Mo₃VSe₄Te₄ in P3m1, #156, neutral vacancy on the Te sublattice (site 3 of 4), 36 atoms per supercell
functional: PBEsol+DMFT
largest screened d-shell local moment in the paramagnetic phase: 0.696 μB
max. instantaneous d moment: 1.946 μB

Sr3PbTe4 in P4/mmm, (110) surface, 13.1 Å film
functional: HSE06
computed VBM–CBM gap: 2.25 eV

LaIrZn in P6̄m2, #187, (112̄0) surface, 6.5 Å thin film
functional: LDA
E_vac − EF: 3.71 eV

Ir₈SiO₁₅ in P1, #1, middle dopant pair
functional: r²SCAN
near-Fermi-level density of states (DOS, window half-width ≈ 0.4 eV): 0.563 states/eV per atom

CsInBr₂ in C2/c, #15, (001) surface, 16.7 Å thin film
functional: optB86b-vdW
VBM depth below vacuum: 4.56 eV

TaNbO₅ in C2, #5, substitutional F impurity at the O site (site 1 of 6), on 1 of 30 sublattice sites
functional: HSE06
length of lattice vector a: 12.86 Å
unit-cell edge length b: 4.896 Å
lattice constant c: 5.554 Å
average distance from the impurity site to the 3 nearest atoms: 2.213 Å
volume change per atom: 0.965 %

Y6Bi5Te in C2/m
functional: r²SCAN
near-Fermi-level density of states (DOS, window half-width ≈ 0.4 eV): 0.216 states/eV per atom

MoAl₄ in Cm, #8, substitutional Pt impurity at the Al site (site 4 of 7), on 1 of 24 sublattice sites
functional: GGA-PBEsol
near-Fermi-level density of states (DOS, window half-width ≈ 0.4 eV): 0.421 states/eV per atom

Sr₇Pd₂Ag₂ in Imm2, #44, neutral vacancy on the Ag sublattice (8-fold site), 33-atom cell, chemical potentials of the pure elements
functional: SOGGA
remark: doubtful: it includes the strain energy of another functional's geometry
E_f: 0.44 eV

NaLi₃Ru₄O₈ in C2/m, #12
functional: GGA-PBEsol
near-Fermi-level density of states (DOS, window half-width ≈ 0.4 eV): 0.487 states/eV per atom
LiRuO₂–NaRuO₂ mixing energy (Pnnm endmembers as reference): 4.698 meV atom⁻¹

HfSbTe in Immm, #71, (100) surface, 7.7 Å thin film
functional: AM05
E_vac − EF: 4.12 eV

Mg2STe in R3m, neutral Mg vacancy (next to 3 S and 1 Te), 64-atom cell, from the pure elements
functional: MACE-MPA-0 (machine-learned potential)
E_f: 2.51 eV

Ti₅Mo₃Al₄N₄ in P3m1, #156
functional: rMS-RPBEl
remark: doubtful: it includes the strain energy of another functional's geometry
formation enthalpy: -0.76 eV atom⁻¹

ZnHg₄SeTe₄ in P1, #1
functional: B1WC
remark: doubtful: it includes the strain energy of another functional's geometry
Zn₅SeTe₄–Hg₅SeTe₄ mixing energy (I4̄ endmembers as reference): 3.540 meV atom⁻¹

V₄Ni₂P₃ in Amm2, #38, (010) surface, 15.7 Å thin film
functional: HISS
E_vac − EF: 4.19 eV

BaAlGe in P6₃/mmc, #194, neutral antisite Ge on the Al sublattice, 48 atoms per supercell
functional: r²SCAN
near-Fermi-level density of states (DOS, window half-width ≈ 0.4 eV): 0.433 states/eV per atom

Mo₃Co₂PtAl₂ in Pm, #6, neutral antisite Al on the Pt sublattice, 32 atoms per supercell
functional: HSE03
near-Fermi-level density of states (DOS, window half-width ≈ 0.4 eV): 0.436 states/eV per atom
spin polarization near the Fermi level: 3.84 %
net spin magnetisation per cell: 17.25 μB
largest on-site spin moment: 2.112 μB

RuCo2CuAl4 in I4/mmm, (100) surface, 9.8 Å film
functional: r²SCAN
E_vac − EF: 4.95 eV

Cr₂TiO₄ in Fddd, #70, neutral vacancy on the Cr sublattice, 28 atoms per supercell
functional: PBEsol+DMFT
largest screened d-shell local moment in the paramagnetic phase: 3.867 μB
max. instantaneous d moment: 3.932 μB

LaAl₂C₂ in P3̄m1, #164
functional: MACE-MPA-0 (machine-learned potential)
incompressibility: 137 GPa

β-PbO2 in P42/mnm, (100) surface, 12.5 Å film
functional: HSE06
CBM depth below vacuum: 7.62 eV

YRhGe in Pnma, #62, (110) surface, 9.1 Å thin film
functional: GGA-PBEsol
remark: doubtful: the cells may differ in a second way, such as a distortion that only some of them made, so their differences needn't come from the stated change
near-Fermi-level density of states (DOS, window half-width ≈ 0.2 eV): 0.747 states/eV per atom

Co₆BSn₂ in Fm3̄m, #225, (111) surface, 12.9 Å thin film
functional: r²SCAN+rVV10
remark: doubtful: it includes the strain energy of another functional's geometry
surface energy per unit area: 1.57 J/m^2

CsH4AlO2F4 in C2/c, neutral F vacancy (site 1 of 2), 24-atom cell
functional: HSE06
net spin magnetisation per cell: 1 μB
largest on-site spin moment: 0.045 μB

Co5Te6 in R-3, (10-11) surface, 5.4 Å film
functional: HSE06
computed VBM–CBM gap: 0.00 eV

TiCu₂Al in P6₃/mmc, #194, (101̄0) surface, 3.5 Å thin film
functional: GGA-PBEsol
surface energy per unit area: 2.40 J/m^2

Se₂PtS₆ in C2/m, #12
functional: HSE06+D3
computed VBM–CBM gap: 1.14 eV

Rb₂RhF₆ in P3̄m1, #164
functional: WC
near-Fermi-level density of states (DOS, window half-width ≈ 0.2 eV): 0.830 states/eV per atom
spin polarization near the Fermi level: -98.13 %
largest on-site spin moment: 0.643 μB

Bi2Te3-type In₂Te₃, substitutional Ca impurity at the In site, on 1 of 14 sublattice sites
functional: r²SCAN
remark: doubtful: the cells may differ in a second way, such as a distortion that only some of them made, so their differences needn't come from the stated change
near-Fermi-level density of states (DOS, window half-width ≈ 0.4 eV): 0.367 states/eV per atom

Li₂AuSn₂ in I4₁/amd, #141, (001) surface, 14.7 Å thin film
functional: r²SCAN
near-Fermi-level density of states (DOS, window half-width ≈ 0.2 eV): 0.399 states/eV per atom

ZnCd₃Hg₆S₄Te₆ in Pm, #6
functional: SG4
mean atomic volume: 29.8 Å³ per atom

Hf₂ZrSn₂S₁₀ in Cm, #8
functional: r²SCAN+D3(BJ)
computed maximum gap around the Fermi energy: 0.789 eV
computed ε(lowest unoccupied) − ε(highest occupied): 0.789 eV